r²SCAN on HSE06 geometries predicts that the germanium-aluminum pair (GeSi–AlSi) in low quartz (silicon(IV) oxide) (charge 0, spin 1/2, about C1 symmetry, nucleus: O with 1 Si at 1.60 Å and 1 Al at 1.71 Å, 2.63 Å from the atom with the most spin) (remark: HSE06, which gave the structure, may spread the hole too far; the sign means little, as η is near 1) has a CQ(¹⁷O) of 3.38 MHz.

r²SCAN on HSE06 geometries gives P on Al's site in α-Al2O3 (R-3c) (charge -1, spin 1/2, about C3 symmetry, nucleus: O with 4 Al at 1.87 to 1.98 Å, 2.9 Å from the atom with the most spin, mean of 3 alike) a CQ(¹⁷O) of 2.22 MHz and a ∫(ρ↑ − ρ↓) dV over the atom's Voronoi cell of 0.029 electrons.

hybrid DFT (HSE06) gives interstitial hydrogen (H_i) in o-hafnium(IV) oxide (#29) (charge 0, spin 1/2, about C1 symmetry, nucleus: O with 4 Hf at 2.11 to 2.27 Å, 2.62 Å from the atom with the most spin) (remark: this charge is never the stable one; the electron may be partly the host's own; the sign means little, as η is near 1) a CQ(¹⁷O) of -1.18 MHz and a quadrupolar asymmetry parameter ηQ of 0.91.

hybrid DFT (HSE06) predicts that Ga on Zn's site next to interstitial O in InGaZnO4 (P2/m) (Ga and Zn ordered in rows, charge 0, spin 1/2, about C1 symmetry, nucleus: O with 2 Ga at 1.81 to 1.88 Å, part of the defect and with the most spin) (remark: this charge is never the stable one; the sign means little, as η is near 1) has a CQ(¹⁷O) of -9.09 MHz and a quadrupolar asymmetry parameter ηQ of 0.93.